DFT results

| crystal | symmetry | method | wavelength of the dip in reflectivity [nm] | dip reflectance [%] |
|---|---|---|---|---|
| Y3NiPd2In3 | P-62m | r2SCAN meta-GGA | 660 | 47 |
| SrAuZn | Pnma | r2SCAN meta-GGA | 630 | 51 |
| YMg5In6 | Immm | r2SCAN meta-GGA | 600 | 70 |
| CaCoGe3 | I4mm | r2SCAN meta-GGA | 550 | 53 |
| Li2Fe3PtO8 | R-3m | r²SCAN+U | 510 | 15 |
| Mo2Pt | C2/m | r2SCAN meta-GGA | 410 | 59 |
| NbIr3Ga2 | P4/mmm | r2SCAN meta-GGA | 440 | 45 |
| Pt7InGe2Bi2 | I4/mmm | r2SCAN meta-GGA | 650 | 59 |